Simulation summary

Crystal, Space group, Case, Method, ⟨dNN⟩ [Å], Distance between the top and bottom atomic planes of the slab [Å], Minimum interatomic distance [Å]
(100)-oriented tetragonal Ag2CdGeS4 surface, "I-42m, #121", 8.4 Å slab, DFT (r2SCAN), 2.307, 8.668, 2.175
(001)-oriented monoclinic Cs2Po5 surface, "C2/m, #12", 10.6 Å slab, DFT (r2SCAN), 3.297, 8.879, 3.031
Ga3Al3Sb2PAs3, Cm, "(010) surface, 12.3 Å film", hybrid DFT (HSE06), 2.447, 11.09, 2.348
YFeB, P4/nmm, "(101) surface, 12.7 Å film", DFT-PBEsol, 2.236, 11.49, 1.917